crystal; space group; case; functional; remark; result
Th at the coincidence interface of Ir(111) with N-terminated wurtzite AlN(000-1); -; substituting for Ir 1.5 Å from the interface plane, one solute atom per 0.77 nm², matched at 4:3 surface cells, rotated by 30°, AlN strained by 1% and 1%; r2SCAN; "not checked against measurements; an idealized interface, with no sites tried inside the AlN; the solute relaxes over 1 Å off that site"; segregation energy from a substitutional site in bulk Ir (negative if bound) -2.46 eV
H interstitial in an amorphous In-Zn mixed oxide (In:Zn = 1:2 by moles of metal); -; 156-atom sample no. 7; HSE06; "a learned potential made the glass; not checked against measurements; the RPA puts such levels lower in energy; corrected for the glass's own relaxation"; "transition level below conduction band (+1/-1, between each charge's most stable site, counting only the hydride at -1) -1.03 eV; transition level below conduction band (+1/-1, between each charge's most stable site) -0.66 eV"
TiN(001)/a-HfO2/TiN(001) stack with 5.2 extra O atoms per nm²; -; "O atom (bonded to 1 Ti at 1.80 Å and 2 Hf at 2.10 to 2.50 Å; 2.8 Å from the defect's centre; 1.9 Å into the amorphous HfO2 from the electrode's outer plane) at O on N's site (in the electrode's outer plane) in a stack"; PBEsol ΔSCF on r²SCAN geometries; "atoms' shifts narrowly missed their lab check; one small model of the interface; the stack has a lower, rebuilt form; the shift's zero is unsure by a few tenths of an eV"; "core-level O 1s binding-energy shift (relative to the mean line 3 to 5.5 Å from the metal in the amorphous HfO2 without the defect) -0.31 eV; initial-state part of the O 1s shift (relative to the mean line 3 to 5.5 Å from the metal in the amorphous HfO2 without the defect) 0.42 eV; final-state (screening) part of the O 1s shift (relative to the mean line 3 to 5.5 Å from the metal in the amorphous HfO2 without the defect) -0.73 eV"
gas-phase reaction AlH2(CH3O) → AlH3 + HCHO; -; -; optB88-vdW//PBE0-D3(BJ); "the same calculation in ωB97M-V missed its lab check on main-group barriers; the saddle lies below the separated products"; activation enthalpy at 298 K (one step) 169.3 kJ/mol
(0001)-oriented wurtzite Al0.67Sc0.33N between short-circuited aluminum-terminated CoAl(001) electrodes; -; 8 cation planes thick, ordered alloy with zigzag chains of the rarer cation, CsCl-type CoAl strained to fit the film, abrupt single-domain model; r²SCAN+rVV10; "not checked against measurements; sensitive to spin"; out-of-plane electric field in the film (negative if it opposes the polarization) 5.2 MV/cm
wurtzite aluminium nitride; -; Ta at an interstitial site, charge +5, no free-carrier scattering, averaged over directions; HSE06 (partly with r²SCAN force constants) + T-matrix and Boltzmann transport; "the same calculation in r2SCAN missed its lab check on dopants that give free carriers; the defect's scattering is probably a little low"; "threshold defect concentration (lowering the lattice thermal conductivity at 300 K by 10%) 1.3e+18 cm⁻³; threshold defect concentration (lowering the lattice thermal conductivity at 300 K by 50%) 1.8e+19 cm⁻³"
AlF(ads) on Ru(0001); -; 1.02 nm² cell; harmonic free energies on r²SCAN+rVV10//rev-vdW-DF2; "not checked against measurements; rough, and ignores reactions; a lower bound, as no denser layer was counted"; "equilibrium coverage (200 °C, under 10 Pa of AlF) 15.7 per nm²; equilibrium coverage (300 °C, under 10 Pa of AlF) 15.7 per nm²; equilibrium coverage (400 °C, under 10 Pa of AlF) 15.7 per nm²"
copper; Fm-3m; substitutional Zr; RPBE + defect scattering theory; -; residual resistivity in the dilute limit 12.2 μΩ cm per at.%
gas-phase abstraction reaction of Al(C2H5)3 with CH3 to give Al(C2H4)(C2H5)2 and CH4; -; -; PBE0-D3(BJ)//ωB97X-D3(BJ); the same calculation in ωB97M-V missed its lab check on activation energies; activation enthalpy at 298 K (from separated reactants, doublet path) 25.3 kJ/mol
clean Ga-adatom GaN(0001)-(2×2) surface; -; "reaction Al(CH3)3(g) → Al(CH3)2* + CH3* (dissociative adsorption; Al(CH3)2 goes to the Ga rest atom and CH3 to the Ga adatom) at an adatom and the nearest rest atom (bare Ga and bare Ga), 1.05 nm² cell"; r²SCAN+rVV10; -; "length of the new Al-Ga bond in the product 3.00 Å; length of the new C-Ga bond in the product 1.97 Å"
phosphorus at the coincidence-lattice interface between Mo(110) and the Si-terminated (111) face of cubic 3C-SiC; -; one solute atom per 0.84 nm², matched at 6:5 surface cells, rotated by 19.5°, SiC strained by 2.3% and 0.2%; RPBE; "not checked against measurements; an idealized interface, with no sites tried inside the SiC"; segregation energy from a substitutional site in bulk Mo (negative if bound) (most stable site) -1.19 eV
dehydrated a-SiO2 surface carrying free OH groups (1.4 per nm²) alongside strained, exposed Si atoms; -; "C atom (in C2H6N; bonded to 3 H and N; one of 2 alike) of reacted Mo(NMe2)4 (split into C6H18MoN3 (on O) and C2H6N (on Si)), coverage 0.69 per nm²"; r²SCAN ΔSCF on r²SCAN+rVV10 geometries; "not checked against measurements; one small patch, and a learned potential made the glass; the surface is metastable, as it has a lower form; other products may be lower"; "core-level C 1s binding-energy shift (relative to C bonded to 3 H and N in gaseous Mo(NMe2)4) 0.39 eV; initial-state part of the C 1s shift (relative to C bonded to 3 H and N in gaseous Mo(NMe2)4) 0.76 eV; final-state (screening) part of the C 1s shift (relative to C bonded to 3 H and N in gaseous Mo(NMe2)4) -0.37 eV"
Y5Ir2; C2/c; r2SCAN structure, axes b < c < a; HSE06 + Boltzmann transport with a constant relaxation time; "the same calculation in r2SCAN missed its lab check on Hall coefficients for a constant mean free path; a component's sign depends on the scattering that is assumed"; ordinary weak-field Hall coefficient at 295 K (negative if electron-like) (averaged over directions) -3.66 ×10⁻¹⁰ m³/C
gas-phase dissociative ionization e⁻ + RuCpEt(CO)2 → RuEt(CO)2 + Cp⁺ + 2 e⁻; -; -; ωB97M-V//ωB97X-D3(BJ); not checked against measurements; thermochemical threshold energy at 0 K 12.06 eV
anatase TiO2 with 2 Ga for Ti and 1 O vacancy in 8 formula units; -; lowest arrangement found, stress-free, space group C2/m; r²SCAN+rVV10; "not checked against measurements; the anatase cell is probably only metastable"; "effective coordination number of Ti 5.4; largest displacement of Ti from its ideal site 0.35 Å; largest displacement of O from its ideal site 1.24 Å"
Al2O3 on Si(001) with an interfacial SiO2 layer; -; "Si atom (bonded to 4 O at 1.56 to 1.62 Å; 1.6 Å into the amorphous SiO2 from the Si/SiO2 interface at the channel's lower face) in a stack"; HSE06 ΔSCF; "atoms' shifts narrowly missed their lab check; one small model of the interface; the frozen core made Si's shifts 12% too large in test molecules; includes this model's interface dipole"; core-level Si 2p binding-energy shift (relative to the mean line inside the Si) 2.96 eV